DFT results

r2SCAN with semicore states gives a Zn atom (bonded to 4 O at 1.92 to 1.97 Å) in non-crystalline InGaZnO$_4$ formed by cooling at 270 kelvin per picosecond (defect-free, quenched sample 2) (remark: such values missed their lab check; a learned potential made the glass; the sign means little, as η is near 1) a ⁶⁷Zn quadrupole coupling C_Q (eQV_zz/h) of 15.2 MHz.

r²SCAN predicts that a Zn atom (bonded to 4 O; 3.55 Å from the defect) at interstitial H (charge -1; as H on metal; nearest metals Zn at 1.7 Å, Zn at 1.7 Å, In at 2.7 Å, In at 3.0 Å and Zn at 3.0 Å) in amorphous In-Zn oxide (In:Zn = 1:5) (remark: such values missed their lab check; a learned potential made the glass; usually not the lowest form at this charge; the sign means little, as η is near 1) has a ⁶⁷Zn quadrupole coupling C_Q (eQV_zz/h) of -18.5 MHz and a quadrupolar asymmetry of 0.90.